- HF-modified β-Ga2O3(010) (2.9 HF nm⁻² adsorbed, hydroxylated starting surface with terminal/bridging OH = 5.8/5.8 nm⁻²), removal of one surface atom as GaF3(g), surface unit cell of 1.37 nm²: rev-vdW-DF2//r2SCAN+rVV10 (remark: not checked against measurements; an upper bound; the starting surface has a lower form) minimum removal energy over the sites sampled, any ligands coming from the surface 4.66 eV
- (2×1)-reconstructed Ge(100) with one H on every dimer atom after H→Br exchange of 4.7 per nm², removal of one surface atom as GeBr(g), surface unit cell of 1.28 nm²: rev-vdW-DF2//r2SCAN+rVV10 (remark: not checked against measurements; an upper bound) minimum removal energy over the sites sampled, any ligands coming from the surface 3.97 eV
- α-quartz SiO2(0001), F coverage 9.7 nm⁻², following replacement of 1.4 O nm⁻² with 2 F per replaced O, removal of one surface atom as SiF4(g), surface unit cell of 1.44 nm²: RPBE//r2SCAN+rVV10 (remark: not checked against measurements; an upper bound) minimum removal energy over the sites sampled, any ligands coming from the surface 0.87 eV
- TiO2-terminated tetragonal SrTiO3(001), initially clean, with 9.9 HCl nm⁻² adsorbed, removal of one surface atom as H2O(g), surface unit cell of 1.21 nm²: r2SCAN+rVV10 (remark: not checked against measurements; a rebuilt layer, which a real surface needn't reach; an upper bound) minimum removal energy over the sites sampled, any ligands coming from the surface 1.93 eV
- 4H-SiC(0001) with a full H monolayer on the surface Si atoms, after 12.2 nm⁻² of the H have been replaced by Cl, removal of one surface atom as SiCl4(g), surface unit cell of 0.98 nm²: rev-vdW-DF2//r2SCAN+rVV10 (remark: not checked against measurements; a rebuilt layer, which a real surface needn't reach; an upper bound; on the hexagonally stacked one of this polytype's two terraces) minimum removal energy over the sites sampled, any ligands coming from the surface 5.97 eV
- Br-adsorbed Ru(10-10) (θ = 6.5 Br/nm², initially adsorbate-free surface), removal of one surface atom as RuBr3(g), surface unit cell of 0.92 nm²: rev-vdW-DF2//r2SCAN+rVV10 (remark: not checked against measurements; an upper bound; its electronic state is in doubt; r2SCAN+rVV10's magnetism here may be an artefact) minimum removal energy over the sites sampled, any ligands coming from the surface 8.39 eV
- initially bare Al(100), after adsorbing 9.4 S per nm², removal of one surface atom as Al(g), 1.27 nm² cell: r2SCAN+rVV10 (remark: not checked against measurements; a rebuilt layer, which a real surface needn't reach; an upper bound) minimum removal energy over the sites sampled, any ligands coming from the surface 3.68 eV
- restructured bare (001) surface of monoclinic ZrO2 following uptake of 8.4 HBr per nm², removal of one surface atom as ZrBr4(g), surface unit cell of 1.07 nm²: r2SCAN+rVV10 (remark: not checked against measurements; a rebuilt layer, which a real surface needn't reach; an upper bound) minimum removal energy over the sites sampled, any ligands coming from the surface 3.06 eV